| formula | case | functional | remark | result |
|---|---|---|---|---|
| O vacancy with added H near the interface of orthorhombic Hf0.5Zr0.5O2(100) on amorphous SiO2 | within orthorhombic-phase Hf0.5Zr0.5O2 at a distance of 0.3 Å from interface 1 | HSE06 | one site in one model | net spin moment, q = -1 0.00 μB; nearest-neighbor distance of the H atom, to Si, charge state -1 1.572 Å; IAO atomic charge of H for the defect in charge state -1 -0.16 e |
| threefold-coordinated O with a dangling bond (bonded to three Hf) near the a-HfO2/monolayer-MoS2 interface | d_int = 1.5 Å (in a-HfO2, from interface #2) | HSE06+D3(BJ) | one site in one model | net spin moment, q = -1 0.00 μB; nearest-neighbor distance of the O atom, to Hf, charge state -1 2.069 Å; IAO atomic charge of O for the defect in charge state -1 -0.82 e |
| lithium adatom on a free-standing trigonal-prismatic (2H) WS2 monolayer | - | HSE06 | such sites, shapes and spins missed their lab check | μ_spin, net, at charge +1 0.0 μB; nearest-neighbor Li–S distance in charge state +1 2.41 Å; height of the Li atom above the outermost atomic plane (q = +1) 1.54 Å; net atomic charge of Li from Bader analysis, charge state +1 0.91 e |
| In on Mo's site in free-standing monolayer 2H-MoS2 | - | HSE06 | such sites, shapes and spins missed their lab check | μ_spin, net, at charge -2 1 μB; nearest-neighbor In–S distance in charge state -2 2.52 Å; net atomic charge of In from Bader analysis, charge state -2 1.41 e |
| C vacancy with 4 N in place of 4 Si beside it near the interface of SiO2 on the polar faces of 4H-SiC | Si-face (0001) 4H-SiC under study at interface 1 with SiO2, defect depth 3.8 Å in the 4H-SiC | HSE06 | one site in one model | net spin moment, q = +2 0.00 μB |
| one Br atom on free-standing graphene with a six-atom hole (one ring) whose 6 rim atoms are replaced by N | at the transition state for passing through | RPBE-D3(0) on r²SCAN+rVV10 geometries | the spin state depends on the k-mesh | net spin magnetic moment μs 1.97 μB |
| O vacancy in the vicinity of the a-In3GaZn2O8/a-Al2O3 interface | 1.1 Å from interface 1 in a-In3GaZn2O8, coordinated by 1 Ga, 1 In and 1 Zn | HSE06 | one site in one model | net spin moment, q = +1 1 μB; shortest Ga-In distance across the vacancy in charge state +1 3.87 Å; maximum on-site spin moment from Hirshfeld partitioning, on In, charge state +1 0.45 μB |
| V_O near the SiO2/Si0.75Ge0.25(001) interface, Si0.75Ge0.25 strained to Si | d = 1.8 Å from interface 1 into a-SiO2, local coordination 2 × Si | HSE06 | one site in one model | net spin moment, q = 0 0.00 μB; d_min(Si–Si) across the vacancy, q = 0 2.46 Å |
| O vacancy near an interface of the HfO2/SiO2/Si(001) stack | lower Si(001)/a-SiO2 interface (interface 4), 0.9 Å into the a-SiO2, site bonded to 2 Si | HSE06 | one site in one model | net spin moment, q = +1 1 μB; d_min(Si–Si) across the vacancy, q = +1 4.23 Å; maximum on-site spin moment from Hirshfeld partitioning, on Si, charge state +1 0.57 μB |
| O vacancy with added NH near the a-SiO2/a-InGaZnO4 interface | d_int = 1.2 Å (in a-InGaZnO4, from interface #2) | HSE06 | one site in one model | net spin moment, q = 0 0.00 μB |
| Al2=O• dangling bond near the a-Al2O3/1L MoS2 interface | d_int = 1.7 Å (in a-Al2O3, from interface #1) | HSE06+D3(BJ) | one site in one model | net spin moment, q = 0 1 μB; nearest-neighbor distance of the O atom, to Al, charge state 0 1.83 Å; IAO atomic charge of O for the defect in charge state 0 -0.46 e; maximum on-site spin moment from Hirshfeld partitioning, on O, charge state 0 0.82 μB |
| near-interface Si vacancy in Si4O5N2/Si(001) | 0.6 Å from interface 2 into the Si, bonds to 2 O and 2 Si | HSE06 | one site in one model | net spin moment, q = 0 0.00 μB; shortest O-Si distance across the vacancy in charge state 0 1.70 Å |
| N vacancy near the interface of SiO2 on Si3N4 | d = 3.6 Å from interface 2 into a-Si3N4, local coordination 3 × Si | HSE06 | one site in one model | net spin moment, q = 0 1 μB; d_min(Si–Si) across the vacancy, q = 0 3.32 Å; maximum on-site spin moment from Hirshfeld partitioning, on Si, charge state 0 0.53 μB |
| Au_S in free-standing monolayer 1T-HfS2 | - | HSE06 | such sites, shapes and spins missed their lab check | μ_spin, net, at charge +1 0.0 μB; nearest-neighbor Au–Hf distance in charge state +1 2.85 Å; net atomic charge of Au from Bader analysis, charge state +1 -0.57 e |
| O vacancy with added S near the amorphous Al2O3/amorphous InGaZnO4 interface | d_int = 1.5 Å (in a-InGaZnO4, from interface #1) | HSE06 | one site in one model | net spin moment, q = +2 0.00 μB; nearest-neighbor distance of the S atom, to O, charge state +2 1.673 Å; IAO atomic charge of S for the defect in charge state +2 0.28 e |
| O vacancy near the interface of amorphous HfO2 on single-layer WS2 | d = 5.2 Å from interface 1 into a-HfO2, local coordination 4 × Hf | HSE06+D3(BJ) | one site in one model | net spin moment, q = +1 1 μB; d_min(Hf–Hf) across the vacancy, q = +1 3.34 Å; maximum on-site spin moment from Hirshfeld partitioning, on Hf, charge state +1 0.24 μB |
| single O2 molecule on a free-standing nanoporous h-BN monolayer (one N and its three nearest neighbours removed, 6 pore-edge atoms substituted by O) | physisorbed configuration | rev-vdW-DF2 on r²SCAN+rVV10 geometries | - | net spin magnetic moment μs 2 μB |
| Pt adatom on a freestanding 1T-phase SnS2 monolayer | - | HSE06 | such sites, shapes and spins missed their lab check | μ_spin, net, at charge +2 0.0 μB; nearest-neighbor Pt–S distance in charge state +2 2.25 Å; height of the Pt atom above the outermost atomic plane (q = +2) 0.16 Å; net atomic charge of Pt from Bader analysis, charge state +2 0.12 e; μ_spin, net, at charge +1 1 μB; nearest-neighbor Pt–S distance in charge state +1 2.29 Å |
| an O vacancy near the interface of amorphous ZrO2 on amorphous Al2O3 | 5.4 Å into the amorphous ZrO2 from interface 1, at a site bonded to 3 Zr | HSE06 | one site in one model | net spin moment, q = +1 1 μB; d_min(Zr–Zr) across the vacancy, q = +1 3.46 Å; maximum on-site spin moment from Hirshfeld partitioning, on Zr, charge state +1 0.33 μB |
| an O vacancy with added N near the interface of amorphous HfO2 on amorphous InGa3Zn2O8 | 0.7 Å into the amorphous InGa3Zn2O8 from interface 1 | HSE06 | one site in one model | net spin moment, q = +4 1 μB; nearest-neighbor distance of the N atom, to O, charge state +4 1.323 Å; IAO atomic charge of N for the defect in charge state +4 0.01 e; maximum on-site spin moment from Hirshfeld partitioning, on N, charge state +4 0.55 μB |
| Se/h-BN (one atom on a free-standing monolayer with a single N vacancy) | the relaxed defect's two sides differ, and one is called the upper, where it lands from below | rev-vdW-DF2 on r²SCAN+rVV10 geometries | - | net spin magnetic moment μs 1 μB |
| an O vacancy with added 2 H near the interface of amorphous HfO2 on amorphous In2O3 | 1.3 Å into the amorphous In2O3 from interface 1 | HSE06 | one site in one model | net spin moment, q = +2 0.00 μB |
| Si dangling bond (backed by two O and one Si) with added H near the interface of SiO2 on Si(111) | d_int = 1.4 Å (in a-SiO2, from interface #1) | HSE06 | one site in one model | net spin moment, q = 0 0.00 μB |
| Au on Mo's site in free-standing monolayer 2H-MoTe2 | - | HSE06 | the spin is unsure; such sites, shapes and spins missed their lab check | μ_spin, net, at charge +2 3 μB |